formula, space group, system, method, remark, result
elementary reaction SiH3SiH* → SiH3* + SiH* on the Sc–Si termination of ScSi(010) (indices for a cell with c < a < b), -, -, harmonic transition-state theory on optB88-vdW//rev-vdW-DF2, the same calculation in rev-vdW-DF2 missed its lab check on barriers; the saddle has no imaginary mode on a rigid slab, "log10 of the forward rate constant in s⁻¹ (200 °C) 9.3; log10 of the forward rate constant in s⁻¹ (300 °C) 9.9; log10 of the forward rate constant in s⁻¹ (400 °C) 10.4; log10 of the backward rate constant in s⁻¹ (300 °C, per site at unit coverages) 5.5"
ScAl, Pm-3m, "free-standing 1.36 nm diameter [110] nanowire, periodic Al18Sc18 cell of 36 atoms, current parallel to the wire, at 300 K", DFT-r2SCAN, "not checked against measurements; magnetic here, unlike the bulk, perhaps spuriously; functionals differ widely on its moments", ballistic conductance 3.27 G₀; ballistic conductance per cross-sectional area 0.175 ×10¹⁵ S/m²; ratio to the bulk's ballistic conductance per area 0.453; ratio to the bulk's conductivity (at the same constant relaxation time) 0.207; share of the ballistic conductance in the majority spin channel 56 %
amorphous SiO2 with a surface OH density of 4.1 nm⁻², -, "band of the umbrella of CH3 bonded to N (one mode per cell) at the reacting site after the step (O)2Hf(NEtMe)2* + H2O → (O)2Hf(NEtMe)(OH)* + HNEtMe (earlier: Hf(NEtMe)4 binds at O-H and loses NEtMe as HNEtMe, then the grafted group loses NEtMe as HNEtMe to another O-H), cell covering 1.5 square nanometres", DFT-PBEsol, "not checked against measurements; one small patch, and a learned potential made the glass; the product may have lower forms; rough, from few k-points", "infrared intensity (per cell, summed over both in-plane directions) 5.5 km/mol"
m-hafnia, -, "Sc substitutional on Hf neighboring a Ta substitutional on Hf, charge -1, spin 1/2, about C1 symmetry, nucleus: Hf with 7 O at 2.04 to 2.24 Å, 3.42 Å from the atom with the most spin", DD-PBE0 on HSE06 geometries, -, net spin on the atom (in its Voronoi cell) 0.008 electrons
grain boundary diffusion of Al along the Σ7 (321)[-111] symmetric tilt boundary in fcc Ir, -, -, RPBE, the same calculation in r2SCAN missed its lab check, segregation energy from its most stable site in bulk Ir (negative if bound) -0.12 eV
indium(III) phosphide, -, "Si substitutional on In neighboring an In vacancy, charge -1, spin 1/2, about C1 symmetry, nucleus: P with 4 In at 2.56 to 2.57 Å, 4.09 Å from the atom with the most spin", DFT-HSE06, -, net spin on the atom (in its Voronoi cell) 0.040 electrons; net s spin on the atom (in its PAW sphere) 0.002 electrons; net p spin on the atom (in its PAW sphere) 0.023 electrons
titanium, P6_3/mmc, dissolved Pd, PBEsol on r2SCAN geometries, the same calculation in r2SCAN missed its lab check; this route is in doubt, "equilibrium activation energy of diffusion as an interstitial, from its most stable site 2.46 eV"
Sn–O bond cleavage in SnF3-OSn(OH)3 (a cluster model of SnO2) by F⁻ in aqueous solution, -, "with 3 extra explicit water molecules and 1 M etchant, route where the new group first attaches to the metal", ωB97M-V/SMD//B3LYP-D4, "this method missed its lab check; no saddle was found, so a constrained structure stands in for it; includes the metal's uptake of water; the metal may hold too few waters; forms with a further bridge, which can be much lower, were left out", electronic energy of the second transition state relative to the separated reactants (Sn-O breaks) -213.1 kJ/mol
interface-adjacent As vacancy in the Al2O3/In0.5Ga0.5As(001) heterostructure with a cation-terminated In0.5Ga0.5As surface, -, "4.9 Å into the In0.5Ga0.5As from interface 1, the upper cation-terminated (001) face of In0.5Ga0.5As against Al2O3, at a site bonded to 2 Ga + 2 In, Fermi level at the VBM of In0.5Ga0.5As, against grey As", HISS, one site in one model; not checked against measurements, formation energy (charge -1) 4.37 eV
anatase (titania), -, "Mn substitutional on Ti, charge 0, spin 3/2, about D2d symmetry, nucleus: Mn with 6 O at 1.89 to 1.90 Å, part of the defect and with the most spin", r2SCAN on HSE06 geometries, not checked against measurements, quadrupole coupling eQVzz/h of ⁵⁵Mn -15.7 MHz
gaseous CdMe, -, name: methylcadmium, binary-encounter-Bethe (BEB) theory on Hartree-Fock orbitals with an ωB97M-V threshold, this method missed its lab check, peak total electron-impact ionization cross section 7.88 Å²
β-ZrF4(100), -, "ligand transfer F* + SiCl4 → Cl* + SiFCl3, which hands Cl to a top Zr atom (originally bonded to 6 F; already with 2 Cl in place of as many F), 1.54 nm² cell", HSE06-D3(BJ)//r2SCAN+rVV10, r2SCAN+rVV10 missed its lab check on barriers; includes a rearrangement after desorption, "overall barrier (largest rise from any state to a later one, desorption included) 1.68 eV"